Simulation summary

A Ca-on-La substitution in IrFeLaSi$_{2}$ (No. 119) (sublattice concentration 1/5) was studied in DFT-HSE06, where its average DOS within approximately ±0.4 eV of the Fermi level equals 0.337 states/eV per atom.

the Co$_{2}$Fe (110) surface (No. 12) (film thickness 13.6 Å) was studied in HSEsol (remark: doubtful: it includes the strain energy of another functional's geometry), where its surface energy equals 2.82 J m-2.

The (010) surface of Ag2GeTe3 (Cmc21) (11.4 Å film) was studied in DFT-PBEsol, where its surface energy equals 0.21 J m-2.

Within DFT-r2SCAN, a neutral F interstitial defect in Cu$_{2}$BeGeTe$_{4}$ (No. 82) (40-atom supercell, referenced to the pure elements) (remark: doubtful) is found to have a defect formation energy of -2.79 eV.

A La-on-Yb substitution in Os$_{7}$Yb$_{4}$Ge$_{6}$ (No. 229) (sublattice concentration 1/8) was studied in r2SCAN+SOC, where its average DOS within approximately ±0.4 eV of the Fermi level equals 1.925 states/eV per atom.

The (010) surface of Na2Cu2ZrS4 (C2/m) (7.4 Å film) was studied in HSE12s, where its electron affinity (EA) equals 3.17 eV.

Within PET-OMat-S (machine-learned potential), the NiPt$_{2}$Co (11$\bar{2}$0) surface (No. 166) (film thickness 8.0 Å) is found to have a surface energy of 2.22 J m-2.

Within DFT-r2SCAN, a film with its surfaces parallel to the (100) planes of ZrPdSb$_{2}$ (around 8 Å in thickness, indices relative to the ordered structure's axes, outermost Sb exchanged for Bi) is found to have a workfunction of 4.21 eV.

Pd substituting for Cu in MgTiCu4In2 (P4/mmm) (1 in 16) was studied in DFT-HSE06, where its average DOS within approximately ±0.4 eV of the Fermi level equals 0.278 states/eV per atom.

Within HSE06+D3(BJ), a neutral I-site vacancy (4-fold site) in O$_{2}$I (No. 14) (simulation box of 24 atoms) is found to have a calculated E$_{LUMO}$ − E$_{HOMO}$ of 1.778 eV, a total spin moment per cell of 1 μB and a max. atomic spin moment m$_{s}$ of 0.262 μB.

SrV3O8 (C2/m) was studied in r2SCAN+rVV10 (remark: doubtful: it includes the strain energy of another functional's geometry), where its heat of formation equals -2.79 eV/atom.

The neutral B self-interstitial in BaBAsO$_{5}$ (No. 152) (simulation box of 24 atoms) was studied in DSH (remark: doubtful), where its calculated largest gap near E$_{F}$ equals 4.143 eV.

HgAg$_{2}$GeTe$_{4}$ (No. 82) was studied in optB88-vdW, where its calculated E$_{LUMO}$ − E$_{HOMO}$ equals 0.023 eV.

A neutral Ac-site vacancy in a sheet of PtAcI (24-atom supercell, referenced to the pure elements) was studied in GAM (remark: doubtful: it includes the strain energy of another functional's geometry), where its defect formation energy equals 2.25 eV.

Within DFT-PBEsol, a neutral Y-site vacancy in YLa$_{3}$Sb$_{4}$ (No. 65) (32-atom supercell, referenced to the pure elements) is found to have a defect formation energy of 5.46 eV.

Within DFT-HSE06, Mg$_{4}$Ba$_{2}$Te$_{5}$S (No. 5) is found to have a D$_{calc}$ of 4.595 g/cc, a mean nearest-neighbour (NN) spacing of 2.833 angstrom, an a-axis length of 7.326 angstrom, a lattice constant b of 14.58 angstrom, a lattice constant c of 7.314 angstrom and a conventional unit-cell parameter β of 105.4 deg.

Within rev-vdW-DF2, an In-on-Al substitution in AlGaLa (No. 194) (sublattice concentration 1/8) is found to have an average DOS within approximately ±0.4 eV of the Fermi level of 0.606 states/eV per atom.

langasite-type Ca$_{3}$Al$_{3}$Si$_{2}$TaO$_{14}$ was studied in DFT-PBEsol, where its calculated largest gap near E$_{F}$ equals 4.661 eV and its calculated E$_{LUMO}$ − E$_{HOMO}$ equals 4.661 eV.

Within DFT-PBEsol, the Al$_{2}$Pt$_{2}$MgCa (10$\bar{1}$0) surface (No. 164) (film thickness 7.6 Å) is found to have a workfunction of 4.34 eV.

the Sc$_{2}$SiTe (10$\bar{1}$0) surface (No. 166) (film thickness 6.8 Å) was studied in r2SCAN+SOC (remark: doubtful: it includes the strain energy of another functional's geometry), where its surface energy equals 1.00 J m-2.

Within DFT-r2SCAN, a Ti-on-Sc substitution in AlNb$_{2}$Sc (No. 123) (sublattice concentration 1/8) is found to have a substitutional energy of -0.26 eV.

AlZnPdBa (No. 160) was studied in DFT-r2SCAN, where its atomic volume equals 24.9 Å3/atom.

The (101) surface of Nb4VIr5 (P4/mmm) (11.2 Å film) was studied in DFT-HSE06, where its workfunction equals 4.13 eV.

the Pd$_{3}$Pt$_{2}$Fe$_{4}$ (100) surface (No. 12) (film thickness 4.0 Å) was studied in DFT-PBEsol, where its workfunction equals 4.81 eV.